Computed values

Within r²SCAN+rVV10, a bcc Li (110)/hexagonal Dy (10-10) junction, fit 4 is found to have a work of separation W_sep of 1.35 J m⁻², a shortest film–substrate distance of 3.03 Å and a contact potential difference V_CPD of -0.252 eV.
a cubic CaO (100)/cubic ZnS (100) junction was studied in r²SCAN+rVV10, where its work of separation W_sep equals 0.909 J m⁻², its shortest film–substrate distance equals 1.96 Å and its interface dipole equals -2.23 eV.
P21/c HfO2(10-1) on Pna21 CdP2(010) was studied in r²SCAN+rVV10, where its work of separation W_sep equals 0.594 J m⁻², its shortest film–substrate distance equals 2.20 Å and its interface dipole equals -0.480 eV.
a hexagonal TaS2 (0001)/tetragonal Ta2Ni (110) junction, fit 2 was studied in r²SCAN+rVV10, where its work of separation W_sep equals 3.20 J m⁻², its shortest film–substrate distance equals 2.35 Å and its contact potential difference V_CPD equals 2.07 eV.
Within r²SCAN+rVV10, the Y (0001)/LiF (110) (rock salt type) interface (remark: this method failed a lab check: a work of adhesion's change between two substrates) is found to have a work of separation W_sep of 0.850 J m⁻², an adhesion work (no more than twice the surface energy of the metal) of 0.848 J m⁻² and an equilibrium contact angle of 107 degrees.
Within r²SCAN+rVV10, a brownmillerite-type Ca2Al2O5 (010)/trigonal SrSb2O6 (10-11) junction is found to have a work of separation W_sep of 1.90 J m⁻², a shortest film–substrate distance of 1.86 Å and an interface dipole of 0.486 eV.
Rh(001) on N-ended MoN(11−20) (δ-MoN structure) was studied in r²SCAN+rVV10, where its work of separation W_sep equals 3.03 J m⁻², its adhesion work (no more than twice the surface energy of the metal) equals 3.03 J m⁻², its equilibrium contact angle equals 90.8 degrees and its interfacial distance equals 0.796 Å.
a cubic InAs (111)A/trigonal MgBe2N2 (0001) junction was studied in r²SCAN+rVV10, where its work of separation W_sep equals 0.505 J m⁻², its shortest film–substrate distance equals 2.73 Å and its interface dipole equals 0.725 eV.
Within r²SCAN+rVV10, I4/mmm In(101) on P-43m Cu3TaSe4(110) (remark: this method failed a lab check: work of separation) is found to have a work of separation W_sep of 0.763 J m⁻².
Within r²SCAN+rVV10, a cubic SrS (100)/cubic CuI (100) junction is found to have a work of separation W_sep of 0.637 J m⁻², a shortest film–substrate distance of 2.19 Å and an interface dipole of -1.71 eV.
F-43m AlP(110) on P63mc GaN(11-20) was studied in r²SCAN+rVV10, where its work of separation W_sep equals 1.67 J m⁻², its shortest film–substrate distance equals 1.79 Å and its interface dipole equals 0.704 eV.
a cubic ZrN (100)/CrB-type NiB (010) junction was studied in r²SCAN+rVV10, where its work of separation W_sep equals 2.22 J m⁻², its shortest film–substrate distance equals 2.18 Å and its contact potential difference V_CPD equals -2.96 eV.
a tetragonal MgF2 (110)/cubic BaO (100) junction was studied in r²SCAN+rVV10, where its work of separation W_sep equals 0.616 J m⁻², its shortest film–substrate distance equals 1.90 Å and its interface dipole equals 1.59 eV.
Within r²SCAN+rVV10, a cubic SrF2 (110)/monoclinic MgV2O6 (001) junction is found to have a work of separation W_sep of 0.539 J m⁻², a shortest film–substrate distance of 1.85 Å and an interface dipole of -1.64 eV.
Pnma CoB(110) on P42/mnm SnO2(100) was studied in r²SCAN+rVV10 (remark: this method failed a lab check: work of separation), where its work of separation W_sep equals 2.43 J m⁻².
P21/c La2SiO5(100) on I4/mcm Ba3SiO5(001) was studied in r²SCAN+rVV10, where its work of separation W_sep equals 1.30 J m⁻², its shortest film–substrate distance equals 2.19 Å and its interface dipole equals 1.29 eV.